DFT results

orthorhombic Fe₂NiO₆Ti (space group Imma, no. 74) / r²SCAN+U / total magnetic moment per atom: 0.05 μB per atom
cubic caesium magnesium fluoride (space group Pm3̄m, no. 221) / an optimally tuned hybrid (PBE-based) / tuned amount of Fock exchange in the short range: 43.5 % / spread of the Wannier function used for tuning: 0.60 Å²
Na2H(BH4) (space group Pmc21) / r²SCAN / formation energy per atom: -0.33 eV per atom
monoclinic Cu₂O₆S (space group C2/c, no. 15) / r²SCAN / total magnetic moment per atom: 0.22 μB per atom
orthorhombic BaCrO₂ (space group Cmcm, no. 63) / r²SCAN / maximum local magnetic moment: 2.80 μ_B / saturation magnetization: 0.00 T / energy by which FM order is favored over the best competing order: -157 meV per magnetic atom
Ac2Fe2O3Se2 (space group I4/mmm) / r²SCAN / calculated band-gap energy: 0.76 eV
rhombohedral H₂MnRu (space group R3̄m, no. 166) / r²SCAN / total magnetic moment per atom: 0.00 μB per atom
monoclinic CoMnN₄Si₂ (space group C2, no. 5) / r²SCAN / maximum local magnetic moment: 3.74 μ_B / saturation magnetization: 0.00 T / energy by which FM order is favored over the best competing order: -292 meV per magnetic atom
tetragonal AgSeTl (space group P4/nmm, no. 129) / r²SCAN+rVV10 / density: 8.67 g/cm^3 / energy above the convex hull of competing phases: 5 meV/atom / cohesive energy: 3.04 eV per atom [measured: AgSeTl (TiNiSi type, Pnma): density = 8.93 g/cm³ (X-ray diffraction)]
Mg(HSO4)2·H2O (space group C2/c) / r²SCAN / high-frequency dielectric constant ε∞ (r2SCAN): 2.34
monoclinic Ge₄HfTa₃Yb (space group P2₁, no. 4) / r²SCAN / density: 12.36 g/cm^3 / energy above the convex hull of competing phases: -13 meV/atom / cohesive energy: 5.92 eV per atom / DOS at the Fermi level: 0.49 per eV per atom
orthorhombic Cs₂Se₃Sn (space group Cmcm, no. 63) / HSE / calculated band-gap energy: 1.33 eV